First-principles data

- Ru2Ni4CoCu [C222], on the lattice of Ru2Ir4CoCu: HSE06 density of states within about 0.2 eV of the Fermi level 0.373 states/eV per atom, spin polarisation near the Fermi level -35.31 %, largest spin moment on one atom 2.228 μB
- BaRuGeO6 [P312]: LDA density of states within about 0.2 eV of the Fermi level 0.651 states/eV per atom, spin polarisation near the Fermi level 31.33 %, largest spin moment on one atom 0.654 μB